Simulation summary

Ti₂PbSrO₆ [Fm3̄m] (+1% biaxial strain in the (001) plane) was studied in MACE-MPA-0 (machine-learned potential), where its volume equals 13 Å³/atom. Within HSE06@PBE, Si₂As₃PO₁₄ [P1] (+2% biaxial strain in the (001) plane) is found to have a calculated smallest direct gap of 4.421 eV.